DFT results

Formula & Case & Method & Remark & Infrared intensity I$_⊥$ (per cell, field perpendicular to the surface plane) [km/mol] \\
\hline
unpassivated Si(100) reconstructed into asymmetric dimers with p(2×2) periodicity & band of the symmetric Si-C stretch of CH3 bonded to Si (one mode per cell) at the reacting site after the step SiMe3Cl → SiMe3* + Cl*, 1.2 nm² cell & r2SCAN+rVV10 & not checked against measurements; this method's intensities are noisy on Si and Ge, and weak ones by twofold or more; the product may have lower forms & 3.0 \\
amorphous SiO$_2$ surface carrying 4.1 × 10¹⁴ OH/cm² & band of the antisymmetric C-H stretch of CH3 bonded to N (4 modes per cell) at the reacting site after the step O-H* + O-Hf(NEtMe)3* → (O)2Hf(NEtMe)2* + HNEtMe (earlier: Hf(NEtMe)4 binds at O-H and loses NEtMe as HNEtMe), 1.5 nm² cell & DFT-PBEsol & not checked against measurements; one small patch, and a learned potential made the glass; the product may have lower forms & 37 \\